First-principles data

We ran r2SCAN on cubic perovskite CsCdBr3 [Pm-3m] and found that its crystallographic density D_x is 4.73 g/cm^3, its E_hull (compound itself excluded from the hull) is 21 meV/atom and its cohesive energy per atom is 2.63 eV atom⁻¹. In experiments on CsCdBr3 (hexagonal, P63/mmc), the density is 4.77 g/cm³.
When ZrCl [R-3m] is calculated with PBE, the crystallographic density D_x is 4.09 g/cm^3, the E_hull (compound itself excluded from the hull) is -43 meV/atom, the cohesive energy per atom is 5.14 eV atom⁻¹ and the N(E_F) is 0.26 per eV per atom.
We ran HSE06 on LiAlSeBr2 [Cc] and found that its theoretical band gap is 4.60 eV.
We ran r2SCAN on TcP4 [Pbca] and found that its enthalpy of formation is -0.49 eV atom⁻¹.